DFT results

HfSiO4 (amorphous), reaction Si-O + HCl → Si-Cl + H-O of one molecule with one Si-O bond, in the product, attacked Si[4O] on a representative 1.65 Å bond, leaving O[1Si, 2Hf] at 95° and 127° to the bond; r2SCAN+rVV10 (remark: a learned potential made the glass; other bonds change too; the molecule splits at another bond first); distance of the departing oxygen atom from the attacked silicon atom: 3.04 Å; interatomic distance from the attacked Si center to the Cl of the reacting molecule: 2.12 Å; r(Cl_mol···H_transferred): 2.28 Å; distance d(O–H) between the leaving and transferred atoms: 0.98 Å
low-density non-crystalline SiO2, reaction Si-O + NH3 → Si-NH2 + H-O of one molecule with one Si-O bond, one 1.63 Å bond taken as typical, in a 127° Si–O–Si linkage with 4 O on the attacked Si and 2 Si on the leaving-group O, once the product has formed; r2SCAN+rVV10 (remark: the glass is a bond-switching model); distance of the departing oxygen atom from the attacked silicon atom: 3.73 Å; interatomic distance from the attacked Si center to the N of the reacting molecule: 1.73 Å; r(N_mol···H_transferred): 1.57 Å; distance d(O–H) between the leaving and transferred atoms: 1.01 Å